First-principles data

[DFT (r2SCAN)] monoclinic Sr4PdPt3As4 in C2, no. 5: average bond length from Pt to its 3 closest atoms = 2.487 Å, average bond length from Pd to its 3 closest atoms = 2.513 Å